We ran HSE06 on a neutral Al vacancy (V_Al) in Hf2RhAl3 (R-3m) (24-atom cell, from the pure elements) (remark: doubtful: it includes the strain energy of another functional's geometry) and found that its E_form is 2.90 eV. We ran PBEsol on a neutral B interstitial in PtNi5GeSi5 (Pm) (24-atom cell, from the pure elements) and found that its E_form is 2.35 eV. When a neutral Pd vacancy (V_Pd) (site 1 of 4) in Pd13Tl9 (P-3m1) (44-atom cell, Tl-rich) is calculated with r2SCAN+SOC (remark: doubtful: it includes the strain energy of another functional's geometry), the E_form is 0.60 eV. When a neutral S vacancy (site 2 of 4) in TaSn3S8 (P2/m) (24-atom cell, from the pure elements) is calculated with r2SCAN+D3(BJ), the E_form is 2.02 eV.